{"formula": "GaIn5Se4Te2", "sg": "No. 156", "case": "neutral Ga_Te (site 2 of 2), 36-atom supercell, referenced to the pure elements", "xc": "PET-OMat-S+D3(BJ) (machine-learned potential)", "ΔE_f [eV]": 1.63}
{"formula": "defect chalcopyrite cadmium gallium selenide", "case": "at a (001) biaxial strain of -0.5%", "xc": "GGA-PBE", "unit-cell edge length a [angstrom]": 5.839, "lattice parameter c [angstrom]": 11.06, "observed": "unstrained CdGa2Se4 (defect chalcopyrite, I-4): a = 5.743, c = 10.73 Å (298 K)"}
{"formula": "MgO6ReSr2", "sg": "No. 225", "case": "neutral V_Mg, 40-atom supercell, referenced to the pure elements", "xc": "PW91", "remark": "doubtful: it includes the strain energy of another functional's geometry", "ΔE_f [eV]": 4.50}
{"formula": "cubic CsHgCl3", "sg": "Pm-3m", "xc": "PET-MAD-S 1.6 (machine-learned potential)", "B_0 [GPa]": 31}
{"formula": "tin dioxide (SnO2)", "sg": "No. 65", "case": "at a (110) biaxial strain of -2.4%", "xc": "GGA-PBEsol", "calculated largest E_g near the Fermi energy [eV]": 0.778, "calculated E_LUMO − E_HOMO [eV]": 0.778, "observed": "unstrained SnO2 (phase not stated): band gap = 3.5 eV (before swift heavy ion irradiation)"}
{"formula": "AlGaIn2P4", "sg": "No. 6", "xc": "WC", "V/N [Å³/atom]": 23.1}
{"formula": "AlNi2Y2(100) slab", "sg": "No. 71", "case": "6.2 Å thin film", "xc": "GGA-PBEsol", "surface energy per unit area [J/m^2]": 1.53}
{"formula": "lithium tetraselenophosphate (Li3PSe4)", "sg": "No. 121", "xc": "GGA-PBE", "unit-cell edge length a [angstrom]": 5.969, "lattice parameter c [angstrom]": 10.61}